{"compound": "PdCo₅NiAgIn₄", "space_group": "Pmm2", "method": "DFT-PBE", "remark": "doubtful: the cell and its end members may not have kept one structure", "ΔH_mix relative to PdNi₆AgIn₄ (Pmm2) and PdCo₆AgIn₄ (Pmm2) [meV per atom]": 8.993}